When Ga₃BP₄ [R3m, No. 160] (uniaxial strain ∥ [0001]: +1%) is calculated with GFN1-xTB (tight binding), the cell volume per atom is 20.1 Å³/atom.

When Ca₃Al₂S₆ [R3, No. 146] is calculated with r²SCAN, the cell volume per atom is 24.9 Å³/atom.

We ran PET-OMat-S (machine-learned potential) on ZnRhF₆ [R3̄, No. 148] (remark: without LO-TO splitting) and found that its highest-frequency Γ mode without LO–TO splitting is 578 cm-1.

When MgBi2HfO6 [R3] (+4.5% shear strain between [11-20] and [0001]) is calculated with HSE06, the ⟨dNN⟩ is 2.068 Å, the shortest bond length from O to its first coordination sphere is 2.014 Å and the maximum first-shell bond length around oxygen is 2.704 Å.

When RuIr₃ [Pm3̄m, No. 221] is calculated with RPA@r²SCAN, the total energy with respect to the I4/mmm structure is -8.82 meV/atom.

We ran r²SCAN on Zr2TiCu [P42/mmc] and found that its cell volume per atom is 18.5 Å³/atom.

We ran r²SCAN on MgCd₃S₃Se [P3m1, No. 156] ((0001)-plane biaxial strain: +1.2%) and found that its lowest zone-center optical phonon frequency (negative if imaginary) is 33.47 cm-1, its ⟨ε∞⟩ is 5.145 and its orientationally averaged refractive index in the long-wavelength limit is 2.268.

When ScIr₂In [Fm3̄m, No. 225] is calculated with LDA, the elastic-constant Debye temperature TD is 298.8 K.

When Sr₃In₂SnGe [Imm2, No. 44] is calculated with r²SCAN+SOC, the calculated energy gap is 0.00 eV.

We ran BLYP on Mo₂Al [Fmmm, No. 69] and found that its N(E) within ~0.2 eV of EF is 0.659 states/eV per atom, its ⟨vF⟩ is 5.408 10⁵ m/s, its Drude plasma energy ħω_p averaged over directions is 6.072 eV and its orientation-averaged ρλ product is 8.040 10⁻¹⁶ Ω m².

When CaIrAl₃ [I4mm, No. 107] is calculated with PET-OMat-S (machine-learned potential) (remark: without LO-TO splitting), the highest-frequency Γ mode without LO–TO splitting is 341 cm-1.

We ran r²SCAN on YGe₃ [Cmcm, No. 63] (uniaxial strain ∥ [010]: -2%) and found that its N(E) within ~0.2 eV of EF is 0.307 states/eV per atom, its E_strain is 3.484 meV/atom and its uniaxial stress σ (positive in tension) is -2.707 GPa.

When PdNiAgSn [I-4m2] is calculated with HSEsol, the N(E) within ~0.2 eV of EF is 0.340 states/eV per atom and the ⟨vF⟩ is 10.49 10⁵ m/s.

We ran PBEsol on MgAgPdAu [Pmmm, No. 47] and found that its N(E) within ~0.2 eV of EF is 0.204 states/eV per atom, its ⟨vF⟩ is 8.806 10⁵ m/s, its modulus of rigidity (Hill average) is 53.01 GPa, its modulus of elasticity (Hill average) is 140.1 GPa, its Drude plasma energy ħω_p averaged over directions is 5.418 eV and its orientation-averaged ρλ product is 17.69 10⁻¹⁶ Ω m².

When In2PAs [I-42d] is calculated with r²SCAN, the calculated Eg (direct) is 0.545 eV.

We ran N12 on Al₃N₂P [I4̄m2, No. 119] and found that its cell volume per atom is 12.7 Å³/atom.

When VCu [P4/mmm, No. 123] is calculated with r²SCAN (remark: doubtful), the N(E) within ~0.2 eV of EF is 1.003 states/eV per atom and the ⟨vF⟩ is 4.228 10⁵ m/s.

When IrAgCu₂ [P4/mmm, No. 123] (pressure: 5 GPa) is calculated with r²SCAN, the cell volume per atom is 13.3 Å³/atom.

We ran PET-OMat-S (machine-learned potential) on CaPdRhGe₂ [I4̄m2, No. 119] and found that its modulus of rigidity (Hill average) is 32.14 GPa, its modulus of elasticity (Hill average) is 86.01 GPa, its elastic stiffness coefficient c11 is 124.3 GPa, its elastic stiffness coefficient c12 is 53.06 GPa, its elastic stiffness coefficient c13 is 78.34 GPa and its elastic stiffness coefficient c33 is 141.4 GPa.

When Hf₂SnPtSe₈ [P3m1, No. 156] (with the lattice vectors of Hf₂SnPtS₈) is calculated with rVV10, the lowest zone-center optical phonon frequency (negative if imaginary) is 24.19 cm-1.

We ran mTASK on Mg2CdZnTe4 [I-4] and found that its electron effective mass m* is 0.26 m_0.

We ran r²SCAN on RbYTe₂ [R3m, No. 160] and found that its heat of formation is -1.66 eV per atom.

When ZrSn₃O₈ [I4̄2m, No. 121] is calculated with r²SCAN, the highest zone-center phonon frequency of the computed cell is 737.0 cm-1.

When BaZrN₂ [R3̄m, No. 166] is calculated with HSE06 (remark: doubtful: it includes the strain energy of another functional's geometry), the heat of formation is -1.23 eV per atom.

We ran optB88-vdW on tantalum digermanide [I4/mmm, No. 139] and found that its N(E) within ~0.2 eV of EF is 0.302 states/eV per atom and its ⟨vF⟩ is 7.534 10⁵ m/s.

When thallium antimony ditelluride [R3m, No. 160] is calculated with BLYP, the heat of formation is -0.23 eV per atom.

We ran HSE06 on NbLiCu₄ [F4̄3m, No. 216] and found that its calculated energy gap is 0.00 eV.

We ran r²SCAN on tin niobate [C2/c, No. 15] (uniaxially strained by -3.6% along [100], zero transverse strain) and found that its static dielectric constant κ is 54.7.

When AlInGa2N2As2 [Pm] (+1.5% biaxial strain in the (001) plane) is calculated with PET-OMat-S (machine-learned potential) (remark: without LO-TO splitting), the highest-frequency Γ mode without LO–TO splitting is 533 cm-1.

When Au3Cu [P63/mmc] is calculated with PBEsol, the N(E) within ~0.2 eV of EF is 0.285 states/eV per atom.

We ran HSE06 on lanthanum orthovanadate [Pban, No. 50] and found that its calculated Eg (direct) is 4.015 eV.

When V3As (Pm-3n) is measured, a = 4.75 Å (A15). When A15 V3As [Pm-3n] is calculated with r²SCAN, the lattice parameter a is 4.704 Å, the ρ_calc is 7.265 g/cm3 and the ⟨dNN⟩ is 2.422 Å.